Calculated properties

the reaction Al(N(CH3)2)* → Al* + N(CH3)2* on W(110)
functional: r2SCAN+rVV10//rev-vdW-DF2
remark: the same calculation in rev-vdW-DF2 missed its lab check
forward activation barrier from the adsorbed reactant: 0.62 eV

Al(dmap)(CH3) adsorbed on Al-terminated θ-CuAl2(001) precovered with 10.9 O per nm², 1.83 nm² cell, dmap: 1-dimethylamino-2-propoxide
functional: rev-vdW-DF2
remark: the surface itself rearranges; the layer rearranges into a lower form than its reference
shortest bond from adsorbate Al to surface Al: 2.74 Å
d(O_ads–Al_surf), shortest: 1.91 Å
r(Al–C) within the adsorbate: 1.98 Å
longest C–C bond in the adsorbed species: 1.53 Å
r(Al–O) within the adsorbate: 1.87 Å
r(C–O) within the adsorbate: 1.46 Å

amorphous HfO₂ with a surface F density of 6.7 nm⁻², reaction aniline → NHPh* + H* (by N-H scission), 1.19 nm² cell
functional: ωB97M-V//r2SCAN+rVV10
remark: not checked against measurements; one patch of a glass that a learned potential made; the slab has a lower form
E(adsorbed products) − E(separated reactants): -0.42 eV

gas-phase dissociative electron attachment e⁻ + Sn(allyl)Cl3 → Sn(allyl)Cl2 + Cl⁻
functional: B2GP-PLYP-D3(BJ)//ωB97X-D3(BJ)
remark: not checked against measurements
thermochemical threshold Eth(0 K): 0.03 eV

rock-salt MgO, Fe_Mg, charge +1, 5 unpaired electrons, no free-carrier scattering, 1e20 defects/cm³
functional: r2SCAN + T-matrix and Boltzmann transport
remark: this method missed its lab check on dopants that give free carriers; leaves out scattering by the defect's spin or reorientation
average defect scattering rate of 2 THz phonons from mass contrast alone: 0.18 ns⁻¹
average defect scattering rate of 3 THz phonons from mass contrast alone: 1.2 ns⁻¹
average defect scattering rate of 4 THz phonons from mass contrast alone: 6.1 ns⁻¹
average defect scattering rate of 6 THz phonons from mass contrast alone: 120 ns⁻¹
average defect scattering rate of 8 THz phonons from mass contrast alone: 43 ns⁻¹
average defect scattering rate of 12 THz phonons from mass contrast alone: 17 ns⁻¹

bilayer of a-Al₂O₃ on top of a-InGaZn₄O₇, O atom (bonded to 2 Al at 1.77 to 1.90 Å and 1 Ga at 1.86 Å; 0.4 Å into the amorphous Al2O3 from the interface) in a stack
functional: r2SCAN ΔSCF on HSE06 geometries
remark: atoms' shifts narrowly missed their lab check; one small model of the interface; includes this model's interface dipole
ΔBE(O 1s) vs. the amorphous InGaZn₄O₇ interior mean: 1.23 eV

Al3 Sc1 (space group Pm3̄m), freestanding [100]-oriented nanowire, 0.46 nm in diameter,, 4 atoms per repeat, as Al3Sc, 300 K, current along the wire
functional: RPBE on rescaled r2SCAN geometries
remark: not checked against measurements
ballistic Landauer conductance: 2.15 G₀
conductance per unit cross-section in the ballistic limit: 0.975 ×10¹⁵ S/m²
(G_bal/A)/(G_bal/A)_bulk: 1.70
conductivity ratio σ/σ_bulk assuming equal, constant relaxation times: 0.716
G↑/(G↑ + G↓) in the ballistic limit (↑ = majority spin): 49 %

bare NiSi(010), in the setting Pnma, whose b is the shortest axis, Cl atom (in Cl2HSi; bonded to Si, and to Ni of the surface) of reacted SiHCl3 (split into Cl2HSi (on Ni and Si) and Cl (on Si)), coverage 0.89 per nm²
functional: PBEsol ΔSCF on r2SCAN+rVV10 geometries
remark: not checked against measurements; the thin slab distorts; the surface is metastable, as it has a lower form; other products may be lower
Cl 2p3/2 XPS chemical shift referenced to Cl bonded to Si in the free SiHCl₃ molecule after addition of the adsorbate-free surface's work function: -2.30 eV

otherwise clean Si(111)-(2×2) with adatoms, reaction Cl* + H* → HCl(g) (recombinative desorption) at an adatom and the nearest rest atom (Ge-Cl and Ge-H), 1.54 nm² cell
functional: transition-state theory on rev-vdW-DF2//r2SCAN+rVV10
remark: r2SCAN+rVV10 missed its lab check on barriers
lg(k/s⁻¹) at 400 °C: 1.2
lg(k/s⁻¹) at 600 °C: 4.0
lg(k/s⁻¹) at 800 °C: 5.8
lg(k/s⁻¹) at 1000 °C: 7.0

SiH₂N(C(CH₃)(NCH₃))(CH₃) adsorbed on Co/Si-terminated CoSi(100)
functional: rev-vdW-DF2
r(N–Si) within the adsorbate: 1.97 Å
r(Si–H) within the adsorbate: 1.51 Å

the transition state of the gas-phase protolysis TiCl4 + (CH3)2NNH2 → Ti(CH3N(CH3)NH)Cl3 + HCl, singlet path
functional: ωB97X-D3(BJ)
magnitude of the imaginary vibrational frequency: 825 cm⁻¹
Hirshfeld charge of the first reactant fragment: -0.35 e

hcp Ti(0001) / Al-terminated θ-CuAl2(110) junction, listed from the bottom up, matched at 3:1 surface cells, strained by up to 3%, close-packed rows parallel
functional: r2SCAN
remark: an idealized interface
vertical spacing between the top Ti plane and the bottom CuAl₂ plane: 2.06 Å
smallest Ti–Al spacing between the lower Ti and the upper CuAl₂: 2.68 Å
smallest Ti–Cu spacing between the lower Ti and the upper CuAl₂: 2.78 Å